Relaxed structures from a DFT study of these cases:
- interstitial B in RuO2 (P42/mnm)
- a neutral O vacancy in RuO2 (P42/mnm)
- B trapped at a vacancy of O in RuO2 (P42/mnm)
- a neutral Ru vacancy in RuO2 (P42/mnm)
- B trapped at a vacancy of Ru in RuO2 (P42/mnm)
- B migration by the interstitial mechanism in RuO2 (P42/mnm)

They can include metastable forms, forms that only their symmetry keeps from distorting, and reference structures, such as a clean host or a free molecule. Many lattices were held, and may come from another functional. Learned potentials proposed many of the starting structures, and made any amorphous part.

A supercell (1 B, 96 O and 48 Ru atoms), relaxed in r2SCAN:
145
Lattice="8.9758 8.9758 0 -8.9758 8.9758 0 0 8.9758 9.3422" pbc="T T T"
O -1.305 3.125 0.021
O -3.113 5.856 0.005
O 5.793 5.852 0.021
O -1.375 7.608 0.004
O -3.112 10.345 0.004
O -1.374 12.097 0.005
O 3.109 12.103 0.004
Ru -0.01 13.475 0.008
Ru 4.498 13.455 0.007
O 1.38 14.827 0.004
Ru 2.211 6.885 1.505
O 5.363 8.117 1.549
O 8.101 9.836 1.548
Ru -6.699 11.067 1.505
Ru 6.739 11.213 1.548
Ru -2.251 15.715 1.548
O 1.147 3.804 1.605
O 3.34 5.172 1.605
O -0.878 5.369 1.571
Ru -2.252 6.734 1.562
O -3.609 8.103 1.562
O 0.847 8.165 1.55
O -5.335 9.787 1.55
O -0.878 9.851 1.562
O 3.619 9.865 1.557
Ru -2.236 11.219 1.562
Ru 2.236 11.223 1.555
O -3.609 12.584 1.571
O 0.87 12.597 1.559
O 5.365 12.587 1.56
O -0.877 14.342 1.56
O 3.618 14.332 1.559
Ru 2.252 15.706 1.556
O 0.869 17.064 1.557
B 2.244 4.488 2.336
O 1.56 5.586 3.066
O -1.384 7.606 3.123
O 3.126 7.61 3.101
Ru -4.479 8.985 3.124
Ru -0.008 8.969 3.123
Ru 4.491 8.983 3.11
O -3.103 10.347 3.123
O 1.366 10.343 3.112
O 5.857 10.344 3.109
O -1.353 12.09 3.115
O 3.111 12.089 3.112
O 7.543 12.067 3.121
O -6.048 12.366 3.066
Ru 0.005 13.473 3.117
Ru 4.483 13.457 3.116
O 1.377 14.84 3.113
O 5.842 14.839 3.115
O -3.055 14.861 3.122
O -1.369 16.585 3.109
O 3.123 16.586 3.112
Ru -0.003 17.945 3.11
O 1.362 19.317 3.102
Ru -0.152 4.455 3.167
Ru -4.335 13.497 3.167
O 0.881 8.039 4.651
O -3.622 8.129 4.682
O -0.865 9.825 4.682
O 3.612 9.844 4.665
O -5.368 9.914 4.651
Ru -2.205 11.207 4.678
Ru 2.234 11.208 4.664
O -3.554 12.586 4.688
O 0.885 12.6 4.668
O 5.35 12.585 4.674
O -0.862 14.344 4.675
O 3.604 14.329 4.668
O 8.042 14.343 4.687
O -5.265 14.365 4.702
Ru -6.671 15.687 4.688
Ru -2.228 15.726 4.685
Ru 2.254 15.72 4.665
Ru 6.693 15.723 4.678
O -3.61 17.083 4.668
O 0.876 17.084 4.666
O -0.877 18.821 4.668
Ru -2.259 20.179 4.684
Ru 2.184 20.217 4.688
O 0.778 21.54 4.702
O -1.392 7.586 6.236
Ru 0.002 8.928 6.222
O 1.357 10.318 6.209
O -3.096 10.367 6.236
O -5.88 12.121 6.227
O -1.325 12.086 6.232
O 3.111 12.07 6.221
Ru -4.458 13.447 6.25
Ru 0.02 13.476 6.228
Ru 4.468 13.452 6.227
O -7.583 14.808 6.227
O -3.094 14.827 6.236
O 5.814 14.842 6.232
O 1.377 14.858 6.221
O -5.862 16.583 6.226
O -1.354 16.587 6.242
O 3.131 16.611 6.21
Ru -4.489 17.946 6.223
Ru 0.002 17.959 6.223
Ru 4.486 18.001 6.223
O -3.134 19.318 6.241
O 1.374 19.322 6.225
O -1.393 21.079 6.236
Ru -0.03 22.459 6.25
O -0.855 9.829 7.777
Ru -2.195 11.224 7.792
Ru 2.225 11.19 7.764
O -3.586 12.578 7.805
O 0.902 12.613 7.787
O -5.34 14.331 7.793
O -0.874 14.334 7.789
O 3.586 14.315 7.787
Ru -6.719 15.69 7.786
Ru -2.237 15.705 7.791
Ru 2.262 15.739 7.764
Ru 6.683 15.704 7.791
O -8.11 17.035 7.781
O -3.608 17.063 7.773
O 0.883 17.103 7.778
O 5.343 17.1 7.778
O -5.37 18.802 7.777
O -0.879 18.842 7.773
O 3.622 18.87 7.782
Ru -2.251 20.201 7.791
Ru 2.231 20.215 7.787
O -3.614 21.571 7.789
O 0.852 21.575 7.793
O -0.902 23.326 7.805
Ru 0.022 13.525 9.326
O 1.344 14.932 9.312
O -5.851 16.571 9.34
O 3.123 16.642 9.327
O 7.581 16.572 9.332
Ru -4.467 17.938 9.329
Ru -0.02 17.966 9.329
Ru 4.503 17.99 9.336
O -7.611 19.262 9.326
O 1.364 19.334 9.34
O 5.883 19.332 9.332
O -5.832 20.972 9.312
Ru -4.51 22.38 9.326
Ru -0.016 26.889 9.335

A supercell (1 B, 95 O and 48 Ru atoms), relaxed in r2SCAN:
144
Lattice="8.9758 8.9758 0 -8.9758 8.9758 0 0 8.9758 9.3422" pbc="T T T"
O -1.387 3.122 0.002
O -3.108 5.856 0.001
O -1.364 7.61 0.002
O 3.103 7.616 0.001
Ru -0.006 8.995 0.004
Ru 4.498 8.961 0.004
O -3.181 10.337 0.017
O 1.387 10.344 0.003
O 5.86 10.342 0.003
O -1.309 16.583 0.007
Ru -6.738 11.414 1.409
O 0.852 3.66 1.549
O 3.625 5.384 1.542
Ru 2.228 6.736 1.549
Ru -2.251 11.229 1.545
O -3.607 12.614 1.534
Ru 2.268 15.568 1.497
O -0.873 5.353 1.558
Ru -2.224 6.728 1.556
O -3.602 8.091 1.57
O 0.871 8.118 1.556
O 5.369 8.1 1.561
O -5.645 9.675 1.566
O 3.62 9.84 1.558
O -0.87 9.861 1.559
O 8.114 9.883 1.551
Ru 2.262 11.22 1.558
Ru 6.712 11.227 1.561
O 0.874 12.575 1.556
O 5.355 12.597 1.561
O -0.864 14.326 1.552
O 3.634 14.286 1.553
Ru -2.218 15.712 1.558
O 1.152 17.293 1.577
B -6.735 9.008 2.311
O 2.917 16.876 3.048
O 1.557 19.079 3.03
Ru -0.011 4.471 3.12
O 1.361 5.852 3.103
O -1.345 7.603 3.109
O 3.104 7.6 3.109
Ru 0.011 8.996 3.118
Ru 4.481 8.961 3.117
O 5.835 10.35 3.113
O -3.055 10.374 3.117
O 1.392 10.361 3.122
O -5.832 12.081 3.104
O -1.368 12.098 3.108
O 3.125 12.099 3.119
O 7.579 12.095 3.122
Ru -4.493 13.466 3.092
Ru 0.003 13.452 3.111
Ru 4.492 13.483 3.127
O -3.118 14.824 3.11
O 1.357 14.839 3.098
O 5.88 14.836 3.117
O -1.422 16.568 3.127
Ru -4.337 9.009 3.155
Ru -0.144 17.94 3.155
O 3.605 14.414 4.648
O 0.879 21.5 4.642
Ru -2.199 6.721 4.672
Ru 2.226 6.718 4.659
O -3.557 8.095 4.677
O 0.884 8.116 4.667
O 3.607 9.833 4.675
O -5.266 9.869 4.691
O -0.86 9.864 4.674
Ru -6.668 11.196 4.665
Ru -2.234 11.241 4.682
Ru 2.263 11.232 4.687
Ru 6.683 11.235 4.677
O -3.612 12.597 4.66
O 0.875 12.59 4.67
O 5.346 12.619 4.683
O -5.371 14.333 4.655
O -0.868 14.331 4.668
O 8.114 14.311 4.677
Ru -2.25 15.689 4.684
Ru 2.176 15.739 4.682
O -3.625 17.068 4.672
O 0.781 17.066 4.692
O -0.932 18.839 4.681
O -1.319 7.607 6.228
Ru 0.021 8.999 6.227
O -3.099 10.338 6.23
O 1.382 10.362 6.241
O -5.86 12.093 6.214
O -1.363 12.102 6.239
O 3.13 12.148 6.216
Ru -4.493 13.463 6.212
Ru 0.007 13.457 6.229
Ru 4.478 13.516 6.232
O -7.625 14.807 6.205
O -3.127 14.828 6.239
O 1.376 14.831 6.223
O 5.879 14.851 6.226
O -5.869 16.552 6.215
O -1.386 16.59 6.234
O 3.089 16.614 6.221
Ru -4.509 17.927 6.232
Ru 4.516 17.93 6.242
Ru -0.027 17.982 6.243
O -3.169 19.329 6.235
O 1.4 19.305 6.216
O -1.392 21.048 6.232
Ru 0.002 22.385 6.217
O -0.859 9.874 7.798
Ru -2.246 11.221 7.787
Ru 2.267 11.222 7.805
O -3.62 12.579 7.77
O 0.873 12.567 7.795
O -5.376 14.315 7.772
O -0.878 14.349 7.775
O 3.633 14.403 7.785
Ru -6.757 15.683 7.758
Ru -2.24 15.709 7.789
Ru 2.224 15.731 7.782
Ru 6.794 15.722 7.778
O -8.063 17.123 7.8
O -3.605 17.071 7.786
O 0.852 17.094 7.788
O 5.393 17.068 7.796
O -5.406 18.783 7.802
O -0.9 18.842 7.801
O 3.638 18.816 7.789
Ru -2.292 20.191 7.788
Ru 2.265 20.179 7.78
O 0.868 21.521 7.777
O -3.617 21.604 7.777
O -0.851 23.291 7.77
Ru 0.007 9.04 9.325
O 3.151 12.162 9.292
Ru -4.473 13.459 9.327
Ru -0.019 13.463 9.319
Ru 4.535 13.535 9.326
O 1.362 14.839 9.333
O -5.828 16.481 9.307
Ru -4.5 17.881 9.324
O -1.393 21.06 9.329
O 3.127 21.061 9.338
Ru -0.013 22.399 9.332
O -3.068 23.841 9.334
O 1.359 23.755 9.322

A supercell (1 B, 96 O and 47 Ru atoms), relaxed in r2SCAN:
144
Lattice="8.9758 8.9758 0 -8.9758 8.9758 0 0 8.9758 9.3422" pbc="T T T"
O -1.389 3.135 0
O 3.107 3.106 0
Ru -4.474 4.49 0
Ru 0.003 4.491 0
Ru 4.472 4.476 0
O -3.103 5.86 0
O 1.365 5.859 0
O 5.839 5.851 0
O 7.47 7.522 0
O -5.766 7.556 0
O -1.362 7.604 0
O 3.103 7.597 0
B -7.95 8.867 0
Ru -4.456 8.984 0
Ru 0.001 8.98 0
Ru 4.463 8.964 0
O -7.624 10.206 0
O -3.104 10.348 0
O 1.37 10.35 0
O 5.832 10.352 -0.001
O -1.367 12.084 -0.001
O 3.129 12.088 0
Ru -0.008 13.448 0
O 1.401 14.773 0
O 0.942 17.191 1.252
Ru 6.728 11.212 1.546
Ru -2.243 15.712 1.544
Ru 2.287 15.666 1.526
O 0.869 3.598 1.555
O -0.864 5.365 1.558
O 3.597 5.356 1.556
Ru -2.231 6.735 1.566
Ru 2.229 6.734 1.565
O -3.592 8.111 1.563
O 0.866 8.111 1.575
O 5.341 8.106 1.562
O -0.869 9.843 1.573
O 3.597 9.837 1.556
O -5.348 9.854 1.553
Ru -6.724 11.219 1.571
Ru -2.237 11.213 1.564
Ru 2.246 11.222 1.558
O -3.619 12.581 1.553
O 0.871 12.582 1.558
O 5.374 12.591 1.586
O -0.878 14.319 1.552
O 3.628 14.32 1.572
O 8.014 9.953 1.74
Ru -0.008 18.006 3.017
Ru 0 4.489 3.117
O 1.36 5.864 3.132
O -1.362 7.601 3.135
O 3.104 7.603 3.13
Ru -4.484 8.969 3.113
Ru 0.003 8.979 3.15
Ru 4.47 8.967 3.116
O -3.107 10.34 3.126
O 1.372 10.35 3.119
O 5.806 10.37 3.121
O -5.857 12.096 3.105
O -1.366 12.078 3.128
O 3.122 12.095 3.115
O 7.572 12.137 3.124
Ru -4.498 13.463 3.105
Ru 0 13.46 3.109
Ru 4.496 13.473 3.128
O -3.135 14.816 3.096
O 1.357 14.857 3.079
O 5.875 14.85 3.136
O -1.339 16.582 3.064
O 3.112 16.575 3.087
O 1.393 19.338 3.111
Ru -2.227 15.712 4.637
Ru 2.229 15.715 4.649
O 0.87 17.106 4.606
O -0.864 18.814 4.617
O -0.865 5.364 4.685
Ru 2.23 6.739 4.694
O 0.87 8.13 4.735
O -0.863 9.839 4.725
O 3.608 9.841 4.677
Ru -6.722 11.222 4.672
Ru -2.251 11.221 4.686
Ru 2.254 11.222 4.67
Ru 6.724 11.22 4.656
O -8.098 12.594 4.673
O -3.621 12.591 4.653
O 0.878 12.594 4.669
O 5.354 12.591 4.689
O -5.372 14.338 4.671
O -0.865 14.34 4.657
O 3.604 14.339 4.671
Ru 6.749 15.713 4.705
O -3.611 17.077 4.658
O 5.366 17.077 4.684
O 3.609 18.816 4.665
O -3.17 10.371 6.221
O 1.394 10.362 6.231
O -5.853 12.095 6.227
O -1.404 12.138 6.218
O 3.118 12.097 6.237
Ru -4.48 13.472 6.215
Ru 0.001 13.466 6.225
Ru 4.479 13.464 6.237
O 1.36 14.841 6.21
O 5.841 14.817 6.246
O -3.102 14.85 6.206
O -1.363 16.576 6.207
O 3.103 16.579 6.212
Ru -4.484 17.945 6.229
Ru 4.471 17.943 6.226
Ru 0.003 17.954 6.192
O -3.107 19.316 6.216
O 1.371 19.326 6.223
O -1.365 21.054 6.213
Ru 0 22.436 6.233
O -1.338 7.607 6.278
Ru -0.007 9.03 6.324
O -7.618 14.858 6.264
O -5.864 16.575 6.255
O -0.961 9.954 7.6
Ru -2.247 11.213 7.795
Ru 2.252 11.219 7.771
O -3.602 12.591 7.756
O 0.869 12.575 7.787
O -5.347 14.32 7.77
O -0.864 14.341 7.785
O 3.597 14.333 7.786
Ru -6.688 15.666 7.817
Ru -2.231 15.711 7.776
Ru 2.229 15.71 7.777
Ru 6.733 15.712 7.798
O -3.593 17.086 7.779
O 0.866 17.087 7.768
O 5.341 17.082 7.78
O -5.349 18.829 7.789
O -0.869 18.819 7.769
O 3.597 18.813 7.786
Ru -2.237 20.189 7.778
Ru 2.246 20.197 7.785
O -3.619 21.557 7.788
O 0.872 21.558 7.784
O -0.878 23.296 7.79
O -8.034 17.191 8.09
